- H2O on the Ru(0001) surface covered by one monolayer of H occupying fcc threefold hollows, coverage 0.99 per nm², intact: vdW-DF2 (remark: not checked against measurements) adsorption energy (negative if bound) -0.13 eV
- Si2Cl6 on the fully Si–H terminated Si(111) surface, coverage 0.87 per nm², intact: HSE06-D3//r²SCAN+rVV10 (remark: not checked against measurements) adsorption energy (negative if bound) -0.49 eV
- TiI4 adsorbed on amorphous SiO2 with 4.1 OH per nm², coverage 0.69 per nm², intact: rev-vdW-DF2//r²SCAN+rVV10 (remark: the same calculation in r2SCAN+rVV10 missed its lab check; one small patch, and a learned potential made the glass; the surface is metastable, as it has a lower form) adsorption energy (negative if bound) -0.60 eV
- H2S adsorbed on fluorinated α-Al2O3(0001), with 15.3 bridging F per nm², coverage 0.73 per nm², intact: r²SCAN+rVV10 (remark: not checked against measurements) adsorption energy (negative if bound) -0.15 eV